compound; space group; case; theory; remark; result
Se8VW3; P-6m2; temperature: 600 K; r²SCAN+rVV10; -; "lattice thermal conductivity 16 W/(m K); isotopically pure lattice thermal conductivity 17 W/(m K); lattice thermal conductivity in 100 nm grains 9.5 W/(m K); lattice thermal diffusivity 8.2 mm²/s; isochoric heat capacity 1.96 MJ/(m³ K); heat capacity weighted anharmonic linewidth percent of frequency 0.82"
BeCdSn2P4; I-4; at 600 K; r2SCAN; -; "lattice thermal conductivity (a) 8.1 W/(m K); lattice thermal conductivity (b) 8.1 W/(m K); lattice thermal conductivity (c) 7.5 W/(m K)"
BaCuO5Pr2; P4/mbm; temperature: 300 K; r2SCAN; -; "lattice thermal conductivity (a) 3.5 W/(m K); lattice thermal conductivity (b) 3.5 W/(m K); lattice thermal conductivity (c) 3.6 W/(m K)"
C8TaTi7; Fm-3m; temperature: 600 K; r2SCAN; "metallic, and in good metals electrons carry most of the heat; by r2SCAN, their part is 55 W/(m K) at 300 K; the lattice part leaves out scattering by electrons, so may be too high"; "lattice thermal conductivity 12 W/(m K); isotopically pure lattice thermal conductivity 13 W/(m K); lattice thermal conductivity in 100 nm grains 8.7 W/(m K); lattice thermal diffusivity 3.4 mm²/s; isochoric heat capacity 3.64 MJ/(m³ K); heat capacity weighted anharmonic linewidth percent of frequency 1.2"
B2BiFeO6; R-3; temperature: 300 K; r²SCAN+U; -; "lattice thermal conductivity 4.9 W/(m K); isotopically pure lattice thermal conductivity 4.9 W/(m K); lattice thermal conductivity in 100 nm grains 3.5 W/(m K); lattice thermal diffusivity 1.9 mm²/s; isochoric heat capacity 2.51 MJ/(m³ K); heat capacity weighted anharmonic linewidth percent of frequency 2.4"
o-B3Ni4; -; temperature: 600 K; r2SCAN; "metallic, and in good metals electrons carry most of the heat; the lattice part leaves out scattering by electrons, so may be too high"; "lattice thermal conductivity 4.1 W/(m K); isotopically pure lattice thermal conductivity 4.1 W/(m K); lattice thermal conductivity in 100 nm grains 3.3 W/(m K); lattice thermal diffusivity 0.87 mm²/s; isochoric heat capacity 4.69 MJ/(m³ K); heat capacity weighted anharmonic linewidth percent of frequency 3.7"
AgCu2NbSe4; P-42m; at 600 K; r²SCAN+rVV10; -; "lattice thermal conductivity (a) 1.9 W/(m K); lattice thermal conductivity (b) 1.9 W/(m K); lattice thermal conductivity (c) 1.4 W/(m K)"
EuCuTeO6; P-31c; at 600 K; r2SCAN; -; "lattice thermal conductivity (a) 4.9 W/(m K); lattice thermal conductivity (b) 4.9 W/(m K); lattice thermal conductivity (c) 4.0 W/(m K)"